DFT (r2SCAN) predicts that C on the B site in orthorhombic ruthenium diboride (substitution level 1/16) (remark: doubtful: it includes the strain energy of another functional's geometry) has a substitution energy E_sub of 2.00 eV.
PET-OMat-S (machine-learned potential) predicts that wurtzite-derived zinc silicon nitride has a V/N of 10.6 Å3/atom.
DFT-PBEsol gives a neutral Ge interstitial in SnSi5Ge5C [Pm] (calculated in a cell of 24 atoms) a density of electronic states g(E) within roughly 0.4 eV on either side of the Fermi level of 0.131 states/eV per atom.
DFT-PBEsol gives a neutral O-site vacancy in a sheet of NiO2 (nickel(IV) oxide) (biaxial strain ε_∥ = -1.5%, cell size 36 atoms) a distance between the outermost atomic planes of 1.936 Å, an average outward relaxation of the first-neighbor shell around the defect of -0.009 Å and a greatest distance moved by any host atom of 0.056 Å.
DFT-PBE predicts that the (11-20) surface of ZnHg2S2Se [P3m1] (4.2 Å film) has an E_vac − E_CBM of 4.16 eV.
DFT-PBEsol predicts that Y3ScGaInN6 [Cm] has a hole effective mass (harmonic mean over directions) of 0.547 m_0.
rigid-ion Morse (force field) predicts that the (100) facet of TiSiO4 (titanium orthosilicate) [Cmmm] (thickness t = 12.6 Å) has a surface energy γ of 1.93 J m⁻².
DFT-PBE predicts that the (001) surface of rock-salt CaSe [Fm-3m] (8.9 Å film) has a surface energy γ of 0.37 J m⁻².
HSE06@PBE predicts that HgMgZnSe3 [P1] has a computed E_g of 1.67 eV.
DFT-PBEsol predicts that Y on the Zr site in HfZrO4 (hafnium zirconate) [Pc] (substitution level 1/4) has a computed largest spacing between adjacent energy levels near the Fermi level of 3.934 eV and a computed HOMO-LUMO gap of 0.000 eV.
DFT-PBE gives 211 MAX phase Zr2AlC a density of electronic states g(E) within roughly 0.4 eV on either side of the Fermi level of 0.397 states/eV per atom.
PBE+D3(BJ) predicts that Se substituting for P in zinc-blende AlP [F-43m] (1 in 27) (remark: doubtful: it includes the strain energy of another functional's geometry) has a substitution energy E_sub of 0.37 eV.
vdW-DF-C09 gives Br on the Se site (next to 2 Hf and 1 Pt) in HfPtS2Se2 [Pm] (substitution level 1/8) (remark: doubtful) a total spin magnetic moment of the cell of 0.332 μB and a largest single-site spin moment (m_max) of 0.116 μB.
DFT (r2SCAN) predicts that N on the O site (site 5 of 5) in SiO2 (silicon(IV) oxide) [C2] (12.5% N doping) has a computed largest spacing between adjacent energy levels near the Fermi level of 4.006 eV and a computed HOMO-LUMO gap of 1.529 eV. In the lab, undoped SiO2 (amorphous, fused silica) shows a band gap of 9.0 eV (298 K).
DFT-PBE predicts that a two-dimensional (2D) nanosheet of HfZrSn2Se8 has a formation energy from the elements of -0.80 eV atom⁻¹.
DFT-PBE gives Ge2ScBi3Se4Te4 [Pmm2] a formation energy from the elements of -0.31 eV atom⁻¹.
rSCAN gives rutile (titanium(IV) oxide) (remark: doubtful: it includes the strain energy of another functional's geometry) a formation energy from the elements of -3.38 eV atom⁻¹. Experiment gives TiO2 (P42/mnm) a formation enthalpy of -225 kcal/mol (rutile, 298 K).
DFT (r2SCAN) predicts that a neutral Ga vacancy (site 1 of 5) in Ga5AlSb6 [P3m1] (36-atom cell) has an average outward relaxation of the first-neighbor shell around the defect of -0.255 Å and a greatest distance moved by any host atom of 0.306 Å.
PET-OMat-S+D3(BJ) (machine-learned potential) predicts that the (110) zinc blende gallium mononitride surface (thickness t = 11.1 Å) has a surface energy γ of 2.14 J m⁻².
DFT-PBEsol predicts that Sc on the Zr site (site 2 of 2) in Zr3MoC4 [C2/m] (8.33% Sc doping) has a cell parameter a of 10.72 Å, a cell length b of 3.229 Å, a unit-cell parameter c of 5.592 Å, an average nearest-neighbor distance at the 6-coordinate dopant site of 2.289 Å and a change in cell volume per atom of -0.398 %.
PET-MAD-S 1.6+D3(BJ) (machine-learned potential) gives the (010) cotunnite-type calcium difluoride surface (thickness t = 5.5 Å) a surface energy γ of 0.90 J m⁻². When CaF2 (Fm-3m) is measured, the surface energy is 0.45 J/m² (experimental).
DFT-PBEsol gives the (11-20) surface of AlV [P-6m2] (5.5 Å film) a workfunction of 4.13 eV.
DFT-PBE gives GeSi3 [P2/m] a cell parameter a of 6.782 Å, a cell length b of 3.922 Å and a unit-cell parameter c of 6.786 Å.
DFT (r2SCAN) gives the (110) facet of BaZnF4 (barium zinc fluoride) [Cmc21] (thickness t = 12.1 Å) an E_vac − E_VBM of 6.37 eV.